DFT results

## t-HfO2 (110) slab in vacuum (P42/nmc, 6 cation layers), indexed on a 3.6 × 3.6 × 5.2 Å cell, 2×1 cell, bare, held to its symmetry
PBEsol on r2SCAN+rVV10 geometries results
remark: not checked against measurements; keeps its phase only while its symmetry is held
surface energy (mean of both faces): 1.92 J/m2
energy relative to the bulk monoclinic (P21/c) phase: 655.2 meV per cation
magnitude of the difference between its faces' vacuum levels: 0.00 eV

## a free-standing (-111) film of 5 cation layers cut from monoclinic (P21/c) Hf0.5Zr0.5O2, Hf and Zr in alternate planes, with 3 H2O taken up on each face per 44 Å² cell
r2SCAN on r2SCAN+rVV10 geometries results
remark: the same calculation in r2SCAN+rVV10 missed its lab check
surface energy (mean of both faces, relative to the crystal and free H2O at 0 K): -0.14 J/m2
energy change from the bare film (per H2O taken up, negative if favorable): -1.224 eV

## t-ZrO2 (110) slab in vacuum (P42/nmc, 6 cation layers), indexed on a 3.6 × 3.6 × 5.2 Å cell, with 2 NH3 taken up on each face per 26 Å² cell
r2SCAN on r2SCAN+rVV10 geometries results
remark: not checked against measurements; it may have no barrier to the lower form; only metastable
surface energy (mean of both faces, relative to the crystal and free NH3 at 0 K): 0.89 J/m2
energy relative to the bulk monoclinic (P21/c) phase and free NH3 at 0 K: 325.5 meV per cation
energy change from the bare film (per NH3 taken up, negative if favorable): -0.810 eV